[PET-MAD-S 1.6 (machine-learned potential)] rhombohedral Au2AgZn(11-20) surface in No. 166, d_slab = 13.1 Å: surface energy γ = 1.00 J/m2
[SevenNet-l3i5 (machine-learned potential)] Zr3MoC2N2 in Cm, (010) surface, 8.0 Å film: surface energy γ = 2.31 J/m2
[MACE-MPA-0 (machine-learned potential)] cubic YPdNiIn(110) surface in No. 216, d_slab = 4.6 Å: surface energy γ = 0.83 J/m2
[MS-B86bl] LaRuZn in P-62m, (10-10) surface, 12.0 Å film (remark: doubtful: it includes the strain energy of another functional's geometry): surface energy γ = 1.08 J/m2
[r2SCAN+SOC] monoclinic Ag2Zn3Ga2(100) surface in No. 12, d_slab = 17.3 Å (remark: doubtful: it includes the strain energy of another functional's geometry): surface energy γ = 0.97 J/m2
[PET-OMAD-S (machine-learned potential)] rhombohedral In3Ga2P4Sb(11-20) surface in No. 160, d_slab = 6.2 Å: surface energy γ = 0.60 J/m2
[PBEsol] rhombohedral Pt2Sn3(10-11) surface in No. 167, d_slab = 8.3 Å: surface energy γ = 1.03 J/m2
[PET-OMat-S (machine-learned potential)] monoclinic Y6AuAg5(001) surface in No. 10, d_slab = 15.2 Å: surface energy γ = 0.85 J/m2